First-principles data

We ran WC on Li2Pt (P63/mmc) and found that its calculated band gap is 0.0 eV.
We ran PBE0@PBE on ordered W<sub>0.5</sub>Mo<sub>0.5</sub>O<sub>3</sub> (P2<sub>1</sub>, #4) (-2% isotropic strain within the (001) plane) and found that its calculated band gap is 3.4 eV.
We ran DFT-r2SCAN on A15 Cr<sub>3</sub>Ir (+1.6% strain along [110], no Poisson relaxation) and found that its calculated band gap is 0.0 eV. Experiment gives unstrained Cr3Ir (Pm-3n) a band gap of 0 eV (a metal, no gap).
When Hf3Zr (Pmm2) (-2.4% biaxial strain in the (010) plane) is calculated with DFT-r2SCAN, the calculated band gap is 0.0 eV.
When a 2D slab of ordered WS<sub>1.5</sub>Se<sub>0.5</sub> is calculated with DFT-HSE06, the calculated band gap is 2.5 eV.
We ran DFT-PBEsol on CdZnW<sub>2</sub>O<sub>8</sub> (P2, #3) (-2% isotropic strain within the (001) plane) and found that its calculated band gap is 2.8 eV.
We ran HSEsol on STO (R3m, #160) and found that its calculated band gap is 3.5 eV. When SrTiO3 (perovskite) is measured, the band gap is 3.2 eV (n-type anode, band-gap light photon energy).
We ran HSE06@PBE on tin(IV) sulfide (Fd-3m, #227) (+1% (001) biaxial strain, out-of-plane dimension fixed) and found that its calculated band gap is 2.0 eV. When unstrained SnS2 (hexagonal, P-3m1) is measured, the band gap is 2.22 eV (300 K).